Computed values

The Ti(Zr) defect in tetragonal zirconium oxide in P4_2/nmc was studied in HSE06 (remark: this charge state isn't settled), where its r_min(Ti–O), charge state q = -2 equals 2.18 angstrom and its magnitude of the Ti displacement from its lattice site for defect charge -2 equals 0.00 angstrom.